DFT results

According to PBEsol0, orthorhombic TiO2 (#62) has a theoretical width of the largest electronic gap close to E_F of 5.505 eV and a theoretical HOMO-LUMO energy gap ΔE_HL of 5.505 eV. Experiment gives TiO2 (TiO2(B)) a band gap of 3.0 eV (n-type).

At the DFT-PBE level, monoclinic NiAl2In (#10) shows a DOS within ~0.4 eV of E_F of 0.358 states/eV per atom and a NiAl3–NiIn3 mixing energy (R-3m endmembers as reference) of 141.6 meV/atom.

At the DFT-PBEsol level, a (110) film of BeFeNiSi (about 8 Å thick) (remark: doubtful) shows a lattice constant a of 3.782 Å, a unit cell dimension b of 5.348 Å, an avg. NN distance r_NN of 2.280 Å and a separation of the outermost nuclei along the surface normal of 5.840 Å.

According to DFT-PBEsol, a (111) film of NiAs2 (about 10 Å thick) has a DOS within ~0.2 eV of E_F of 0.433 states/eV per atom.

According to DFT-PBEsol, substitutional gallium on the silicon site (Ga_{Si}) in beta-SiC (1 out of 27) has a substitutional energy of 2.75 eV.

According to DFT-r2SCAN, the (11-20) face of millerite (NiS) (#160) (18.8 Å thick film) has a DOS within ~0.2 eV of E_F of 0.386 states/eV per atom.

According to r2SCAN+D3(BJ), substitutional tin on the antimony site (Sn_{Sb}) in hexagonal CsHgSb (#194) (Sn doping level: 25%) (remark: doubtful: the moment doesn't fit the electron count, so bands are partly filled on this k-mesh) has a total spin moment m_s of the cell of 0.547 Bohr magnetons and a maximum local spin moment of 0.247 Bohr magnetons.

According to DFT-PBEsol, the tetragonal ordered Ta0.5Nb0.5C(110) surface (#123) (8.9 Å thick film) has a WF of 3.66 eV.

According to DFT-PBE, rhombohedral ZnSnS3 (#161) has a theoretical band gap of 0.32 eV.

According to DFT (LDA), monoclinic ordered Sc0.5Al0.5BN2 (#6) has an average volume per atom of 8.3 A^3/atom.

At the DFT-PBE level, the tetragonal NbP(100) surface (#109) (10.0 Å thick film) shows a WF of 4.64 eV.

According to WC, tetragonal CuO (#131) (remark: doubtful: the average over energy may be far from the value at the Fermi level itself, and can even change the other way) has a DOS within ~0.4 eV of E_F of 0.581 states/eV per atom.

At the HSE06@PBE level, an ultrathin sheet of 2H-WTe2 (#194) (2 ML) shows a theoretical minimum direct energy gap of 1.612 eV.

According to DFT-HSE06, the (001) surface of monoclinic HfO2 (P21/c) (7.9 Å film) (remark: doubtful: a label or description may not fit the structure that was computed) has a theoretical band gap of 5.86 eV. In the lab, bulk HfO2 (monoclinic, P21/c) shows a band gap of 6.0 eV (approximate).

According to DFT (LDA), an ultrathin sheet of HfSe2 has a DOS within ~0.4 eV of E_F of 0.164 states/eV per atom.

According to DFT (LDA), the (100) surface of ZrPtGe2 (Pmn21) (6.1 Å film) (remark: doubtful: it includes the strain energy of another functional's geometry) has a surface energy of 1.55 J/m².

According to vdW-DF-cx, the trigonal ordered Sc0.25Al0.75N(11-20) surface (#156) (8.0 Å thick film) has an electron affinity of 2.32 eV.

At the DFT-PBEsol level, a neutral Cd interstitial in CdZn3Te4 (P3m1) (32-atom cell) shows a max. displacement of host atoms of 0.316 Å.

According to PET-OMat-S+D3(BJ) (machine-learned potential), a neutral tellurium vacancy (V_{Te}) (site 3 of 5) in monoclinic BiSb3SeTe5 (#8) (supercell size: 30 atoms, reference: pure elements) has a ΔE_f of 1.39 eV.

According to DFT-PBE, the (11-20) surface of GaAl4As4Sb (R3m) (8.2 Å film) has an ionization potential (IP) of 5.08 eV.

According to DFT-PBEsol, tetragonal LaB2C2 (#127) has a DOS within ~0.4 eV of E_F of 0.195 states/eV per atom.

According to DFT (LDA), W3MoS7Te (Cm) has a directional harmonic mean hole mass ⟨1/m_h*⟩⁻¹ of 0.779 m_e.

According to r2SCAN+D3(BJ)-ATM, the antifluorite K2O(110) surface (9.0 Å thick film) has a theoretical band gap of 1.41 eV.

According to DFT-r2SCAN, SnSi5C6 (Cm) has a lattice constant a of 11.76 Å, a unit cell dimension b of 3.149 Å and a lattice parameter c of 7.532 Å.

At the DFT (LDA) level, a (100) film of RbC2N3 (about 9 Å thick, with As for the outermost N) shows an electron affinity of 2.36 eV.

At the DFT-PBEsol level, the rock-salt HfN(001) surface (6.8 Å thick film) shows a DOS within ~0.2 eV of E_F of 0.312 states/eV per atom.

At the BLYP+D3 level, a neutral gallium antisite on the tellurium site (Ga_{Te}) (site 1 of 2) in trigonal ordered GaTe0.5Se0.25S0.25 (#156) (supercell size: 32 atoms, reference: pure elements) (remark: doubtful: it includes the strain energy of another functional's geometry) shows a ΔE_f of 1.56 eV.

At the DFT-PBE level, a neutral silicon vacancy (V_{Si}) (next to 5 Si, 2 Ta and 3 W) in orthorhombic TaW3Si8 (#69) (24-atom host supercell) shows a DOS within ~0.4 eV of E_F of 0.360 states/eV per atom.

At the DFT-r2SCAN level, the ε-FeSi(001) surface (#198) (4.4 Å thick film) (remark: doubtful: it includes the strain energy of another functional's geometry) shows a surface energy of 2.67 J/m².

At the DFT-PBE level, the orthorhombic TaNbCS(010) surface (#44) (9.5 Å thick film) (remark: doubtful: it includes the strain energy of another functional's geometry) shows a surface energy of 2.29 J/m².

At the SevenNet-l3i5 (machine-learned potential) level, a neutral fluorine interstitial defect (F_{i}) in tetragonal Ba2TiPbO6 (#99) (supercell size: 30 atoms, reference: pure elements) shows a ΔE_f of -0.79 eV.

According to PW91, the monoclinic Mg2ZnSi3N6(010) surface (#8) (13.8 Å thick film) has an ionization potential (IP) of 4.56 eV.